Crystal  System  Theory  Remark  Result
amorphous Ta2O5  reaction Ta-O + HBr → Ta-Br + H-O of one molecule with one Ta-O bond, at one 1.9 Å bond picked for a low transition state and for a low product, with the attacked Ta bonded to 5 O, and the leaving O to 2 Ta at an angle of 147° to the bond  rev-vdW-DF2 on r2SCAN+rVV10 geometries  not checked against measurements; a learned potential made the glass; the search is unsure in glasses with a metal  energy of the molecule beside the bond before it reacts (relative to the free gas and the empty glass) 0.51 eV
monoclinic HfO2  Lu–Si complex (LuHf–SiHf), charge 0, spin 1/2, about C1 symmetry, nucleus: Hf with 7 O at 2.02 to 2.27 Å, 2.12 Å from the atom with the most spin  r2SCAN on HSE06 geometries  a lower, rearranged state exists; the isotropic part lacks core polarization  isotropic ¹⁷⁷Hf hyperfine coupling a -19.3 MHz; axial ¹⁷⁷Hf hyperfine coupling b (A∥ = a + 2b) 0.72 MHz
4H-SiC  F–Mg complex (FC–MgSi), 4H polytype, charge 0, spin 1/2, on the hexagonal site of C and the quasi-cubic site of Si, about C1 symmetry, nucleus: Si with 4 C at 1.87 to 1.89 Å, 2.92 Å from the atom with the most spin  PBEsol on HSE06 geometries  this charge is never the stable one; the isotropic part lacks core polarization  isotropic ²⁹Si hyperfine coupling a -24.4 MHz; axial ²⁹Si hyperfine coupling b (A∥ = a + 2b) -2.07 MHz
H atom transfer from adsorbed CH3N(CH2)CH2CH2N to the Al-terminated Ni2Al3(10-11) surface, leaving CH2N(CH2)CH2CH2N*  -  RPBE//rev-vdW-DF2  -  activation barrier from the adsorbed reactant 1.76 eV
B replacing Si at the NiSi2(111)/TiN(111) coincidence interface (Si-terminated NiSi2, N-terminated TiN)  Γ = 1/0.88 atoms/nm², 7:12 interface supercell, twisted by 10.9°, TiN lattice strained -2.8% and -2.8%  DFT-r2SCAN  not checked against measurements; an idealized interface, with no sites tried inside the TiN; the conductor would break within itself first; the fracture surfaces are metastable  free-surface segregation energy from a substitutional site in bulk NiSi2 (negative if bound) (solute on the NiSi2 fracture surface) -0.97 eV
BH2* on Ir(211) at an acac precoverage of 1.6 nm⁻²  1.82 nm² cell, acac: acetylacetonate  rev-vdW-DF2  the layer rearranges into a lower form than its reference; an adsorbed state may be short-lived; the search may have missed a lower arrangement of the layer  net Bader charge on the adsorbate 0.09 e; work function change on adsorption -0.03 eV; highest harmonic wavenumber of the adsorbate 1731 cm-1
hexagonal La2O3  substitutional C on the La site (CLa), total magnetic moment 2 μB for q = +3 and 1 μB for q = +2  DFT-HSE06  the same atoms are lower as another defect; the host also self-traps holes; such barriers missed their lab check, and real ones can be far lower  classical capture barrier from the configuration-coordinate curves (hole capture at charge +2) 0.09 eV
aqueous cleavage of the Si-O bond of Si(OH)2-O in the ring Si(OH)2O(SiH2O)2 (a cluster model of strained SiO2) by OH⁻ with N(CH3)4⁺  reactants plus 3 explicit H2O, preformed etchant complex conc. 1 M, associative mechanism  r2SCAN-D4/SMD//B3LYP-D4  this method missed its lab check  Gibbs energy of the reactant complex relative to the separated reactants (25 °C) -27.9 kJ/mol; Gibbs energy of the first transition state relative to the separated reactants (Si-O forms and 2 H transfers, 25 °C) 26.1 kJ/mol; Gibbs energy of the intermediate relative to the separated reactants (adduct, 25 °C) -8.8 kJ/mol; Gibbs energy of the second transition state relative to the separated reactants (Si-O breaks, 25 °C) 10.8 kJ/mol; Gibbs energy of the product complex relative to the separated reactants (25 °C) -39.9 kJ/mol
(101) surface of α-cristobalite SiO2 with a single-silanol density of 4.9 nm⁻²  etch step (*NH)Si(CH3)3 + HF(g) → *NH2 + SiF(CH3)3(g) (HF breaking the last Si-N back bond), A_cell = 1.63 nm²  transition-state theory on HSE06-D3(BJ)//r2SCAN+rVV10  r2SCAN+rVV10 missed its lab check on barriers; a higher saddle may lie on the way; the saddle covers only a later part of the step  log10 of the rate of crossing the barrier in s⁻¹ (from the gas at 1 Torr, per free site, 250 °C) 1.7; log10 of the rate of crossing the barrier in s⁻¹ (from the gas at 1 Torr, per free site, 600 °C) 1.6; log10 of the rate constant of crossing the barrier in s⁻¹ (from the adsorbed state, 25 °C) 0.8; log10 of the rate constant of crossing the barrier in s⁻¹ (from the adsorbed state, 250 °C) 5.9; log10 of the rate constant of crossing the barrier in s⁻¹ (from the adsorbed state, 600 °C) 8.6
amorphous multicomponent oxide with In, Ga and Zn cations in a mole ratio of 1:3:6  O atom (bonded to 1 In, 1 Ga and 2 Zn; 3.57 Å from the defect) at an O vacancy (charge 0; the missing O was bonded to 4 Zn; nearest metals Zn at 1.6 Å, Zn at 1.8 Å, Zn at 1.9 Å, Zn at 2.6 Å and Ga at 3.5 Å)  DFT-r2SCAN  not checked against measurements; a learned potential made the glass; with the core hole its sign may differ  initial-state O 1s binding-energy shift (relative to its element's mean in the defect-free film) 0.13 eV; initial-state O 1s binding-energy shift (relative to the same atom without the defect) -0.17 eV
O vacancy with added SH near the interface of amorphous Al2O3 on amorphous InGaZnO4  at a depth of 0.6 Å in amorphous Al2O3 from interface 1  DFT-HSE06  one site in one model; the passivant doesn't stay bonded at the defect; the defect moves or rebonds away from this site; its depth differs with its charge  net spin moment (charge state +5) 0.00 μB
reaction WOF4(g) + 3/2 N2H4(g) → W(s) + 3/2 N2(g) + H2O(g) + 4 HF(g)  -  CCSD(T) with measured sublimation enthalpies  -  reaction enthalpy at 298 K -0.02 eV